DFT results

Within DFT-LDA, NiPd5Si3 (Amm2, #38) (remark: doubtful: it includes the strain energy of another functional's geometry) is found to have an alloy formation enthalpy from the P-62m parent compounds Pd2Si and Ni2Si of 52.85 meV atom⁻¹.